First-principles data

Q: What does HSE give for a neutral Mg vacancy in a sheet of MgSn3O4 (32-atom cell)?
A: The theoretical maximum gap around the Fermi energy is 1.733 eV, the theoretical E_LUMO − E_HOMO is 1.441 eV, the net spin magnetisation per cell is 2 Bohr magnetons and the maximum spin magnetic moment on a single atom is 0.115 Bohr magnetons.

Task: estimate the HSE result for neutral Cu(i) in GaPO2S2 (No. 1) (36-atom cell).
Answer: theoretical maximum gap around the Fermi energy 1.441 eV, theoretical E_LUMO − E_HOMO 1.062 eV, net spin magnetisation per cell 1 Bohr magnetons and maximum spin magnetic moment on a single atom 0.173 Bohr magnetons